[PBEsol+D3(BJ)] BeCd3TeSe3 [#160] (remark: doubtful: it includes the strain energy of another functional's geometry): energy of mixing from BeCd3Se4 and BeCd3Te4 in the P-43m structure = 13.89 meV/atom
[r2SCAN+D3(BJ)-ATM] In6Se5S [P3m1], Zn substituting for In (site 2 of 6), 1 in 18: substitution energy = 0.87 eV
[PBEsol] MnFeAl2, (110) thin film, ~8 Å thick, outermost Al replaced by V (remark: doubtful): density of states within about 0.2 eV of the Fermi level = 1.156 states/eV per atom, spin polarisation near the Fermi level = -33.26 %, largest spin moment on one atom = 2.685 μB
[HSE12s] Co2Pt3 [#139], (1 1 0) face, film 5.7 angstroms in thickness: calculated band gap = 0.00 eV